compound & symmetry & method & remark & magnetic moment [μB per atom] \\
\hline
Ti6ON2 & P42/mnm & r2SCAN+rVV10 & - & 0.00 \\
high-temperature V3O5 & C2/c & r²SCAN & - & 0.62 \\
Y3Cu2Ga & P-3m1 & r²SCAN & - & 0.00 \\
SrLaMnSbO6 & Pc & r2SCAN+U & - & 0.00 \\
Mn4GaAl & P-1 & r²SCAN & - & 0.00 \\
La3SiO2N3 & Fmm2 & r²SCAN & - & 0.00 \\
Mg6VO8 & Fm-3m & HSE & - & 0.00 \\
Li16Mn7MoTe8O48 & R3 & HSE & - & 0.29 \\
Y4N3S & R-3m & r²SCAN & - & 0.00 \\
inverse perovskite strontium lithium hydride & Pm-3m & r²SCAN & - & 0.00 \\
N-niobium pentoxide & - & HSE & - & 0.00 \\
LiSbO3 & Pnna & r²SCAN & - & 0.00 \\
CaCu3Se3 & R-3 & r2SCAN+rVV10 & - & 0.00 \\
ordered PrTe0.5S0.5 & R3m & r2SCAN+rVV10 & 4f moments left out & 0.00 \\
Cu3Pb & Pmmn & r²SCAN & - & 0.00 \\
Ra11Sb10 & Immm & r2SCAN+rVV10 & - & 0.00 \\